gas-phase insertion TS for SiBr4 + SiF2 → SiBr3SiBrF2, singlet path; ωB97X-D3(BJ); breaking Si–Br bond length 2.31 Å; order of the breaking silicon-bromine bond from Mayer analysis 0.92; Si···Si distance (forming bond) 2.55 Å; Mayer bond order of the forming Si-Si bond 0.65; length of the developing silicon–bromine bond 2.64 Å; Si–Br Mayer bond order (forming bond) 0.46
the reactant complex of the gas-phase protolysis SiBr3OH + H2O → SiBr2(OH)2 + HBr, singlet; ωB97X-D3(BJ); Si-Br bond length (bond that breaks during the reaction) 2.20 Å; Si-Br MBO (bond broken on reaction) 1.17; H-O bond length (bond that breaks during the reaction) 0.97 Å; H-O MBO (bond broken on reaction) 0.98; separation of the silicon and oxygen atoms between which the reaction forms a bond 3.39 Å; Mayer bond index of the Si-O bond that the reaction creates 0.05
protolysis reaction HBr + Si(CH3)3(N(CH3)2) → CH4 + SiBr(CH3)2(N(CH3)2) in the gas phase; ωB97X-D3(BJ); r_Si–Br (new bond in product 1) 2.26 Å; MBO of the newly formed Si–Br bond in product 1 1.05; Hirshfeld stockholder charge on the first product's silicon atom 0.39 e; length of the new hydrogen–carbon bond in the second reaction product 1.10 Å; Mayer bond order of the second product's new hydrogen–carbon bond 1.00